Computed values

TASK run on gamma-TeO2 (space group P212121), H substituting for O (next to 1 Te), 1 in 16 finished: net spin moment of the cell = 0.999 μB, largest spin moment on one atom = 0.320 μB
PBEsol run on NaBeP (space group P-6m2), Al substituting for Be, 12.5% Al (remark: doubtful) finished: net spin moment of the cell = 0.333 μB, largest spin moment on one atom = 0.019 μB
r2SCAN run on In4P3As (space group P3m1), Ge substituting for In (site 4 of 8), 1 in 24 (remark: doubtful) finished: net spin moment of the cell = 0.375 μB, largest spin moment on one atom = 0.050 μB
r2SCAN run on Cs2NbSBr5 (space group I4mm), neutral Br-on-S antisite, 36-atom cell finished: net spin moment of the cell = 1 μB, largest spin moment on one atom = 0.747 μB
PBEsol run on B2 ScCo, Al-for-Co substitution, 1 in 16 (remark: doubtful: the moment doesn't fit the electron count, so bands are partly filled on this k-mesh) finished: net spin moment of the cell = 2.488 μB, largest spin moment on one atom = 0.493 μB
r2SCAN run on Ba2PoMnO6 (space group Fm-3m), neutral Mn interstitial, 40-atom cell (remark: not the ground state; doubtful: the moment doesn't fit the electron count, so bands are partly filled on this k-mesh) finished: net spin moment of the cell = 18.33 μB, largest spin moment on one atom = 3.492 μB
DD-r2SCANH run on orthorhombic Mg1 S3 Zn2 (space group Pmn2₁), Sb-for-S substitution (next to 1 Mg and 3 Zn), 1 in 12 (remark: doubtful) finished: net spin moment of the cell = 0.499 μB, largest spin moment on one atom = 0.245 μB
HSE03 run on trigonal Hf3 Se9 Te1 V2 (space group P3m1), Ga-for-vanadium substitution (next to 6 Se), 1 in 6 finished: net spin moment of the cell = 5.059 μB, largest spin moment on one atom = 1.776 μB
vdW-DF-cx run on Na₂MgAlF₇ weberite, S-for-F substitution (next to 1 Al), 1 in 28 finished: net spin moment of the cell = 1 μB, largest spin moment on one atom = 0.851 μB
r2SCAN+D4 run on Föppl-structure lithium peroxide, Mg-for-Li substitution (site 2 of 2), 1 in 16 finished: net spin moment of the cell = 1 μB, largest spin moment on one atom = 0.148 μB
PBEsol run on Ca3InN3 (space group Cmcm), neutral Ca vacancy (site 2 of 2), 28-atom cell (remark: doubtful: the moment doesn't fit the electron count, so bands are partly filled on this k-mesh) finished: net spin moment of the cell = 1.487 μB, largest spin moment on one atom = 0.263 μB
rVV10 run on trigonal Hf4 S2 Se8 Zr1 (space group P3m1), neutral Zr self-interstitial, 45-atom cell (remark: doubtful) finished: net spin moment of the cell = 0.150 μB, largest spin moment on one atom = 0.017 μB
r2SCAN+D3(BJ) run on tetragonal Cs3 Rb1 S2 (space group P-4m2), neutral Cs monovacancy (site 3 of 3), 24-atom cell finished: net spin moment of the cell = 1 μB, largest spin moment on one atom = 0.146 μB
TM run on orthorhombic Ge1 Hf1 O8 Si2 (space group Cmm2), N-for-O substitution (next to 1 Ge, 1 Hf and 1 Si), 1 in 16 finished: net spin moment of the cell = 1 μB, largest spin moment on one atom = 0.530 μB
PBEsol run on Ga6Al2P3As5 (space group Pm), neutral As vacancy (site 1 of 5), 32-atom cell (remark: doubtful) finished: net spin moment of the cell = 0.183 μB, largest spin moment on one atom = 0.020 μB
PBEsol run on orthorhombic cadmium orthostannate, Si-for-O substitution (5-fold site), 1 in 16 (remark: doubtful) finished: net spin moment of the cell = 0.499 μB, largest spin moment on one atom = 0.123 μB
LDA run on cubic strontium titanium oxide (space group Pm-3m), Mo-for-Ti substitution, 1 in 8 (remark: doubtful: the moment doesn't fit the electron count, so bands are partly filled on this k-mesh) finished: net spin moment of the cell = 1.33 μB, largest spin moment on one atom = 0.598 μB
HSE12s run on trigonal As5 B2 Ga4 Sb1 (space group P3m1), neutral B monovacancy (site 1 of 2), 36-atom cell (remark: doubtful) finished: net spin moment of the cell = 0.500 μB, largest spin moment on one atom = 0.081 μB
MGGAC run on cinnabar-type mercury oxide, Cu-for-Hg substitution, 1 in 12 finished: net spin moment of the cell = 0.997 μB, largest spin moment on one atom = 0.688 μB
LDA run on magnesium aluminum oxide spinel, Ge-for-Al substitution, 1 in 16 finished: net spin moment of the cell = 0.922 μB, largest spin moment on one atom = 0.299 μB
LDA run on rhombohedral Cr1 Fe1 Ge1 Ru1 (space group R3m), In-for-Ge substitution, 1 in 8 (remark: doubtful) finished: net spin moment of the cell = 0.252 μB, largest spin moment on one atom = 1.920 μB
r2SCAN+D3(BJ) run on 2H-gallium(II) sulfide, Pb-for-S substitution, 1 in 16 (remark: doubtful: the moment doesn't fit the electron count, so bands are partly filled on this k-mesh) finished: net spin moment of the cell = 0.627 μB, largest spin moment on one atom = 0.125 μB
optB88-vdW run on hexagonal Co3 Ir3 Mo1 W1 (space group P-6m2), neutral Ir monovacancy, 24-atom cell (remark: doubtful) finished: net spin moment of the cell = 3.068 μB
GAM run on trigonal As1 I6 Mn1 Tl1 (space group P312), neutral As self-interstitial, 27-atom cell finished: net spin moment of the cell = 14 μB, largest spin moment on one atom = 4.465 μB
SCAN+rVV10 run on cubic Al1 Mg1 Rh1 Zr1 (space group F-43m), neutral Rh-on-Mg antisite, 32-atom cell (remark: doubtful) finished: net spin moment of the cell = 0.435 μB, largest spin moment on one atom = 0.185 μB
HSE06 run on KClF2 (space group R-3m), Se substituting for Cl, 1 in 8 finished: net spin moment of the cell = 1 μB, largest spin moment on one atom = 0.544 μB
LDA run on SrAl4O7 (space group C2/c), Rb substituting for Sr, 1 in 4 finished: net spin moment of the cell = 1 μB, largest spin moment on one atom = 0.397 μB
r2SCAN+D3(BJ) run on monoclinic Cd3 Mg2 Se3 Te2 (space group Cm), neutral Cd-on-Te antisite (next to 1 Cd and 3 Mg), 30-atom cell (remark: doubtful: the moment doesn't fit the electron count, so bands are partly filled on this k-mesh) finished: net spin moment of the cell = 1.556 μB, largest spin moment on one atom = 0.134 μB
PBEsol run on rhombohedral Ge2 Mg3 O8 Zn1 (space group R-3m), In-for-Ge substitution, 1 in 4 finished: net spin moment of the cell = 0.998 μB, largest spin moment on one atom = 0.166 μB
vdW-DF-cx run on trigonal Bi2 O6 Sr1 (space group P-31m), Hf-for-Bi substitution, 1 in 6 finished: net spin moment of the cell = 1 μB, largest spin moment on one atom = 0.121 μB
r2SCAN+D4 run on rhombohedral Bi1 Cl6 Cu2 K1 (space group R-3), neutral Bi monovacancy, 40-atom cell finished: net spin moment of the cell = 3 μB, largest spin moment on one atom = 0.348 μB
r2SCAN run on hexagonal Ba4 Nb2 O9 (space group P6₃/m), Sn-for-Nb substitution, 1 in 4 finished: net spin moment of the cell = 1 μB, largest spin moment on one atom = 0.194 μB